RPBE//r2SCAN+rVV10 predicts that the reaction BCl2* → BCl* + Cl* (decomposition of an adsorbed fragment; the group's Cl moves to a surface Ge atom that is three or more bonds from its site, and its B atom bonds to a surface Ge atom that is bonded to its site) at neighbouring atoms of two dimers in one row (Ge-BCl2 and Ge-Cl) on otherwise clean Ge(001)-(2×1) surface (surface supercell of 2.56 nm²) (remark: r2SCAN+rVV10 missed its lab check on barriers; other bonds change too) has a reverse reaction barrier of 0.66 eV.
HISS predicts that a Si dangling bond (backed by two N and one O) near the interface of SiO2 on Si3N4 (0.7 Å into the amorphous Si3N4 from interface 2, total charge +1, reaction: Si-H → bare Si + H on a nearby anion) (remark: one path at one site in one model; not checked against measurements) has an activation energy of the reverse reaction of 2.58 eV.
rev-vdW-DF2//r2SCAN+rVV10 predicts that the ligand transfer F* + HBr → Br* + HF, which hands Br to a top Sc atom (originally bonded to 5 F) on fivefold-coordinated site on ScF3(100) (cell area 1.62 nm²) (remark: r2SCAN+rVV10 missed its lab check on barriers; a higher saddle may lie on the way; a lower path may exist; the saddle covers only a later part of the step; the saddle covers only part of the step; the saddle may be that of another motion) has a transition-state energy relative to the adsorbed products of 0.13 eV.
HSE06-D3(BJ)//r2SCAN+rVV10 gives the etch step (*O)3Si(NH2) + HF(g) → (*O)2SiF(NH2) + *OH (HF breaking the Si-O back bond) on NH2-terminated α-cristobalite SiO2(101) at 4.9 NH2 nm⁻² (in-plane cell area of 1.63 nm²) (remark: r2SCAN+rVV10 missed its lab check on barriers; a higher saddle may lie on the way; the saddle covers only a later part of the step; the saddle covers only part of the step; the surface is metastable, as it has a lower form) an activation energy of the reverse reaction of 0.58 eV.